Calculated properties

| formula | space group | case | method | remark | work function Φ [eV] |
|---|---|---|---|---|---|
| Hf4VN4 | I4/m | (110)-oriented surface, 4.9 Å film | r2SCAN+SOC | - | 3.0 |
| Ir4Al | - | (100) film, about 9 Å thick ({310} on the underlying cubic axes), with Co for the outermost Ir | vdW-DF | - | 4.3 |
| Co2AlSi | - | (110)-oriented slab, about 8 Å thick (on the ordered crystal's own axes), with In for the outermost Al | vdW-DF-C09 | doubtful | 4.6 |
| CrAl3 | - | (0001) film, about 9 Å thick, with Ga for the outermost Al | HSE06 hybrid DFT | doubtful | 4.2 |